- NbPt$_6$Ga (P4/mmm), neutral vacant Pt site (Vac$_{Pt}$) (next to 4 Ga and 8 Pt), periodic cell with 32 atoms: r2SCAN electronic DOS in a window of about ±0.4 eV centered on the Fermi energy 0.413 states/eV per atom
- Ti$_2$Pd$_3$Te$_8$Se$_2$ (P3m1), Nb on the Ti site (Nb$_{Ti}$) (next to 3 Se and 3 Te), 1 out of 6: optB88-vdW electronic DOS in a window of about ±0.4 eV centered on the Fermi energy 0.622 states/eV per atom
- La$_2$Zn$_4$SnGe$_3$ (P-4m2), neutral Sn on the Ge site (Sn$_{Ge}$) (4-fold site), periodic cell with 30 atoms: r2SCAN electronic DOS in a window of about ±0.4 eV centered on the Fermi energy 0.376 states/eV per atom
- WTiC$_2$ (Pmm2), neutral Ti on the W site (Ti$_{W}$), periodic cell with 32 atoms: r²SCAN+D3(BJ)-ATM+SOC electronic DOS in a window of about ±0.4 eV centered on the Fermi energy 0.649 states/eV per atom
- Cr$_2$Ti$_2$WC$_5$ (R-3m), Bi on the W site (Bi$_{W}$), 1 out of 4: vdW-DF2 electronic DOS in a window of about ±0.4 eV centered on the Fermi energy 0.530 states/eV per atom, spin polarization near the Fermi level 27.61 %, total magnetization of the cell 10.42 μB, largest atomic spin magnetic moment 1.465 μB
- Cr5B2Ge (I4/mcm): PBEsol electronic DOS in a window of about ±0.4 eV centered on the Fermi energy 1.048 states/eV per atom
- ZrTaCo$_4$ (F-43m): r2SCAN (remark: doubtful: the average over energy may be far from the value at the Fermi level itself, and can even change the other way) electronic DOS in a window of about ±0.4 eV centered on the Fermi energy 1.062 states/eV per atom
- FePd6Cu2 (Fmmm): PBEsol electronic DOS in a window of about ±0.4 eV centered on the Fermi energy 0.818 states/eV per atom, spin polarization near the Fermi level -24.86 %, largest atomic spin magnetic moment 3.248 μB
- MgLaPd2Ga (I-4m2), Zr substituting for La, 1 in 5: HSE06 electronic DOS in a window of about ±0.4 eV centered on the Fermi energy 0.452 states/eV per atom
- W3P (C2), As substituting for P, 1 in 8: r²SCAN+SOC electronic DOS in a window of about ±0.4 eV centered on the Fermi energy 0.580 states/eV per atom
- Ti$_2$GaC MAX phase (P6$_3$/mmc), Si on the C site (Si$_{C}$), 25% Si doping: r²SCAN-L electronic DOS in a window of about ±0.4 eV centered on the Fermi energy 0.549 states/eV per atom
- Pt$_2$Pd$_9$Ag (P4/mmm), neutral O interstitial defect (O$_{i}$), periodic cell with 24 atoms: r2SCAN electronic DOS in a window of about ±0.4 eV centered on the Fermi energy 1.324 states/eV per atom
- SrLaCu$_2$Sb$_2$ (P-3m1), Ca on the La site (Ca$_{La}$), 1 out of 4: BLYP electronic DOS in a window of about ±0.4 eV centered on the Fermi energy 0.371 states/eV per atom
- HfZrVSe$_6$ (R3): rev-vdW-DF2 (remark: doubtful) electronic DOS in a window of about ±0.4 eV centered on the Fermi energy 0.467 states/eV per atom, mixing energy relative to Zr$_2$VSe$_6$ and Hf$_2$VSe$_6$ in the R-3 structure 0.203 meV atom⁻¹
- Pt$_2$PdAu$_9$ (P4/mmm), neutral Au on the Pt site (Au$_{Pt}$), periodic cell with 24 atoms: r2SCAN electronic DOS in a window of about ±0.4 eV centered on the Fermi energy 0.328 states/eV per atom
- MnCo$_3$PtNi$_3$ (Pmm2), Pd on the Pt site (Pd$_{Pt}$), 1 out of 4: r2SCAN electronic DOS in a window of about ±0.4 eV centered on the Fermi energy 0.814 states/eV per atom, spin polarization near the Fermi level -60.89 %, total magnetization of the cell 47.37 μB, largest atomic spin magnetic moment 3.571 μB